DFT results

r²SCAN ΔSCF on HSE06 geometries predicts that an O atom (bonded to 1 Ga at 1.83 Å and 2 Hf at 2.16 to 2.25 Å; 3.1 Å from the defect's centre; 0.8 Å into the amorphous HfO2 from the interface) at In on Hf's site (charge -1; 0.6 Å into the amorphous HfO2 from the interface) in a stack of non-crystalline HfO2 layer over a non-crystalline InGaZn4O7 underlayer (remark: atoms' shifts narrowly missed their lab check; one small model of the interface) has an O 1s core-level shift with respect to the mean binding energy in the interior of a-HfO2 without the defect of 0.09 eV.